Computed values

1. alpha″-Fe8N: HISS largest spin moment on one atom 3.142 μB [experiment: ordered moment 2.8 μB (α'', powder, for Fe, 298 K, average over Fe sites, approximate, neutron diffraction)]
2. Sr5Ca [Pmmn], Ti substitutional on Ca (TiCa), substituted fraction x = 1/4: r2SCAN0 (remark: doubtful) computed widest gap near the Fermi level 0.805 eV, computed gap between filled and empty levels 0.805 eV, net spin moment of the cell 2 μB
3. Ag5In [R32]: SevenNet-l3i5 (machine-learned potential) shear modulus (Hill average) 13.24 GPa, Young's modulus (Hill average) 37.71 GPa, elastic constant C11 102.2 GPa, elastic constant C12 76.10 GPa, elastic constant C13 72.12 GPa, elastic constant C33 101.2 GPa
4. ordered Ga0.875Al0.125P0.875As0.125 [Cm], Ge substitutional on P (GeP) (site 1 of 7), substituted fraction x = 1/14: DFT-HSE06 computed widest gap near the Fermi level 1.279 eV, computed gap between filled and empty levels 0.000 eV
5. platinum disulfide [R-3m], two-dimensional crystal, 2 ML: HSE06+D3 cleavage energy 0.34 J/m2
6. Rb2CuAuCl6 [I4/mmm], (100)-oriented surface, 10.5 Å thick film: DFT-HSE06 computed smallest direct gap 1.567 eV
7. NaPSe3 [C2/m], (010) surface, 7.7 Å film: PBEsol+D3(BJ) electron affinity 3.31 eV
8. Sr2In2O5, (100) thin film, approximately 14 Å thick, indexed in the ordered unit cell, with Ca on the outermost Sr sites: DFT-HSE06 electron affinity 2.58 eV